Calculated properties

GeHf2O8Sn [Cmmm, orthorhombic] by rSCAN → hole mass (harmonic mean over directions) 1.732 m_e
ScZnAlO4 [R3m] by TASK (remark: doubtful) → hole mass (harmonic mean over directions) 1.974 m_e
Pb2SeSn3Te4 [C2/m, monoclinic] by HSE → hole mass (harmonic mean over directions) 0.069 m_e, energy of mixing from Pb5SeTe4 and Sn5SeTe4 in the C2/m structure 3.620 meV/atom
CaO6Ta2 [P4/mmm, tetragonal] by mBEEF (remark: doubtful) → hole mass (harmonic mean over directions) 1.565 m_e
Al4AsP3 [Pmm2, orthorhombic] by LMBJ → hole mass (harmonic mean over directions) 0.522 m_e
InN2Sc [R3m, rhombohedral] by rSCAN → hole mass (harmonic mean over directions) 0.914 m_e
Ag2PbS2Se2Sn [C2, monoclinic] by GGA-PBEsol → hole mass (harmonic mean over directions) 0.568 m_e, shear modulus (Hill average) 10.67 GPa, Young's modulus (Hill average) 29.02 GPa, highest zone-centre vibration of the computed cell 331.5 cm⁻¹, Poisson's ratio (Hill average) 0.360, longitudinal speed of sound in a polycrystal 2.757 km/s
Na3CdH5 [I4/mcm] by mBEEF → hole mass (harmonic mean over directions) 1.141 m_e
ORb6Te2 [P-3m1, trigonal] by r2SCAN+D3(BJ)-ATM (remark: doubtful) → hole mass (harmonic mean over directions) 5.152 m_e
AsBeNa [P-6m2, hexagonal] by r²SCAN → hole mass (harmonic mean over directions) 0.538 m_e
Cd4MgSeTe4 [I-4m2, tetragonal] by GGA-PBEsol → hole mass (harmonic mean over directions) 0.203 m_e, shear modulus (Hill average) 13.66 GPa, Young's modulus (Hill average) 36.97 GPa, elastic constant C11 65.00 GPa, elastic constant C12 25.41 GPa
CFN2Sc [Cmcm, orthorhombic] by r²SCAN → hole mass (harmonic mean over directions) 0.798 m_e
CdMg2Se4Zn [Cm, monoclinic] by r²SCAN → hole mass (harmonic mean over directions) 0.548 m_e, highest zone-centre vibration of the computed cell 298.7 cm⁻¹, energy of mixing from Cd3ZnSe4 and Mg3ZnSe4 in the Cm structure 2.365 meV/atom
N2ScY [P4mm, tetragonal] by SCAN → hole mass (harmonic mean over directions) 0.369 m_e
BiBr2Ca4P [P2/m, monoclinic] by r2SCAN+SOC → hole mass (harmonic mean over directions) 0.418 m_e
AuCoLi2O4 [Pm, monoclinic] by GGA-PBEsol → hole mass (harmonic mean over directions) 3.115 m_e, highest zone-centre vibration of the computed cell 656.9 cm⁻¹, largest spin moment on one atom 1.429 μB
Ag5InF8 [C2/m] by GGA-PBEsol (remark: doubtful: the gap is so narrow that the bands may be inverted) → hole mass (harmonic mean over directions) 5.356 m_e
As2Br2O6Ti [P-3, trigonal] by rVV10 (remark: doubtful) → hole mass (harmonic mean over directions) 2.248 m_e
Cl6Cu2Ti [R3, rhombohedral] by LDA (remark: doubtful) → hole mass (harmonic mean over directions) 1.296 m_e
Au2F6Ti [P-31m, trigonal] by MS2 → hole mass (harmonic mean over directions) 2.307 m_e
KRhS2 [R-3m] by TASK → hole mass (harmonic mean over directions) 1.231 m_e
Ag2GeMgS4 [I-4, tetragonal] by GGA-PBEsol → hole mass (harmonic mean over directions) 0.579 m_e, shear modulus (Hill average) 17.32 GPa, Young's modulus (Hill average) 47.68 GPa, elastic constant C11 78.88 GPa, elastic constant C12 57.72 GPa, elastic constant C13 57.15 GPa
PbHgZn2S4 [R3m] by GGA-PBEsol → hole mass (harmonic mean over directions) 0.512 m_e
Ge4Si5Sn [Imm2, orthorhombic] by HSE12 → hole mass (harmonic mean over directions) 0.177 m_e, energy of mixing from SnGe9 and SnSi9 in the Imm2 structure 22.05 meV/atom
Mg3BeN2O [P4/mmm] by r²SCAN (remark: doubtful) → hole mass (harmonic mean over directions) 1.205 m_e
Ca2SeS2 [C2/m] by rMGGAC → hole mass (harmonic mean over directions) 0.640 m_e
Zn4SeS3Br4 [P1] by r²SCAN → hole mass (harmonic mean over directions) 1.042 m_e
BaO18Pb2V6 [C2, monoclinic] by r²SCAN → hole mass (harmonic mean over directions) 3.669 m_e, highest zone-centre vibration of the computed cell 983.5 cm⁻¹
CaO4Sr3 [P-43m, cubic] by r²SCAN → hole mass (harmonic mean over directions) 2.477 m_e, highest zone-centre vibration of the computed cell 434.1 cm⁻¹, energy of mixing from CaO and SrO in the F-43m structure 9.589 meV/atom
KAuS2 [Pmmm] by r²SCAN → hole mass (harmonic mean over directions) 0.816 m_e
BaO3Pd [P63/mmc, hexagonal] by LDA (remark: doubtful) → hole mass (harmonic mean over directions) 2.739 m_e
Mg3STe3Zn [R3m, rhombohedral] by r²SCAN → hole mass (harmonic mean over directions) 0.463 m_e